First-principles data

At the a hydrogen-like model (on r²SCAN+rVV10's band mass) level, Li(i) in Sb2SiTe4 [R-3m, rhombohedral] (remark: a hydrogen-like estimate) shows a donor ionisation energy (E_C − E_D) of 0.00 eV and a depth ΔE of the deepest defect level from the closer of E_c and E_v of 0.00 eV. At the r²SCAN, against HSE06's band edges level, interstitial Si in HfZrO4 [P-4m2] shows a donor ionisation energy (E_C − E_D) of 1.13 eV and a depth ΔE of the deepest defect level from the closer of E_c and E_v of 1.35 eV. According to r²SCAN+rVV10, against HSE06's band edges, V on Sb's site in Sb4Se3S3 [Pmc21] has a donor ionisation energy (E_C − E_D) of 0.79 eV, an acceptor level above the VBM of 0.94 eV, a depth ΔE of the deepest defect level from the closer of E_c and E_v of 0.70 eV, a defect emission peak energy of 0.37 eV and a classical capture barrier height in the configuration coordinate diagram of 0.08 eV. At the r²SCAN, against HSE06's band edges level, F(O) in Hf7ZrO16 [P-1, triclinic] shows a donor ionisation energy (E_C − E_D) of 0.77 eV and a depth ΔE of the deepest defect level from the closer of E_c and E_v of 0.77 eV. At the a hydrogen-like model (on r²SCAN+rVV10's band mass) level, Na(i) in Cu2HgSiTe2Se2 [C2, monoclinic] (remark: a hydrogen-like estimate) shows a donor ionisation energy (E_C − E_D) of 0.01 eV and a depth ΔE of the deepest defect level from the closer of E_c and E_v of 0.01 eV. According to r²SCAN, against HSE06's band edges, Br(i) in sphalerite-type CdTe has a donor ionisation energy (E_C − E_D) of 0.54 eV, an acceptor level above the VBM of 0.98 eV and a depth ΔE of the deepest defect level from the closer of E_c and E_v of 0.54 eV. At the r²SCAN, against HSE06's band edges level, interstitial P in alpha-SrSiO3 [C2/c] shows a donor ionisation energy (E_C − E_D) of 2.92 eV, an acceptor level above the VBM of 4.44 eV and a depth ΔE of the deepest defect level from the closer of E_c and E_v of 3.01 eV. At the r²SCAN, against HSE06's band edges level, Sr(i) in Ca6HfO8 [Fm-3m, cubic] shows a donor ionisation energy (E_C − E_D) of 0.04 eV and a depth ΔE of the deepest defect level from the closer of E_c and E_v of 0.24 eV. At the r²SCAN, against HSE06's band edges level, Mn(V) in Mg3V2O8 [Cmce, orthorhombic] shows a donor ionisation energy (E_C − E_D) of 3.52 eV, an acceptor level above the VBM of 3.57 eV, a depth ΔE of the deepest defect level from the closer of E_c and E_v of 1.44 eV, a defect emission peak energy of 2.66 eV and a classical capture barrier height in the configuration coordinate diagram of 2.08 eV. According to r²SCAN, against HSE06's band edges, Zr(Ta) in BiTaO4 [Pnna, orthorhombic] has a donor ionisation energy (E_C − E_D) of 3.67 eV, a depth ΔE of the deepest defect level from the closer of E_c and E_v of 0.78 eV and an acceptor level above the VBM of 0.78 eV. According to a hydrogen-like model (on r²SCAN+rVV10's band mass), O(N) in Ba2ZnN2 [I4/mmm, tetragonal] (remark: a hydrogen-like estimate) has a donor ionisation energy (E_C − E_D) of 0.01 eV and a depth ΔE of the deepest defect level from the closer of E_c and E_v of 0.01 eV. According to r²SCAN, against HSE06's band edges, Cu(Al) in In3AlP4 [P-43m, cubic] has a donor ionisation energy (E_C − E_D) of 1.89 eV and a depth ΔE of the deepest defect level from the closer of E_c and E_v of 0.97 eV. According to r²SCAN, against HSE06's band edges, Zn(i) in SrAl2O4 [P21, monoclinic] has a donor ionisation energy (E_C − E_D) of 2.03 eV and a depth ΔE of the deepest defect level from the closer of E_c and E_v of 2.03 eV. At the r²SCAN+rVV10, against HSE06's band edges level, V on Sn's site in Sn3O4 [P21/c] shows a donor ionisation energy (E_C − E_D) of 1.94 eV, an acceptor level above the VBM of 1.55 eV and a depth ΔE of the deepest defect level from the closer of E_c and E_v of 0.94 eV. According to a hydrogen-like model (on r²SCAN's band mass), Si(i) in Sr4Ti3O10 [I4/mmm, tetragonal] (remark: a hydrogen-like estimate) has a donor ionisation energy (E_C − E_D) of 0.00 eV and a depth ΔE of the deepest defect level from the closer of E_c and E_v of 0.02 eV. At the r²SCAN, against HSE06's band edges level, Ge(Nb) in Li4Ta3NbO12 [R3, rhombohedral] shows a donor ionisation energy (E_C − E_D) of 4.05 eV, an acceptor level above the VBM of 1.13 eV and a depth ΔE of the deepest defect level from the closer of E_c and E_v of 1.13 eV.